Computed values

We ran PBEsol on C1 Rh1 Ti2(11-20) in R-3m (5.9 Å thick) and found that its density of states within about 0.2 eV of the Fermi level is 0.615 states/eV per atom.

We ran r2SCAN on Si4 Ta3 Zr2(010) in P2_1/c (6.8 Å thick) and found that its density of states within about 0.2 eV of the Fermi level is 0.628 states/eV per atom.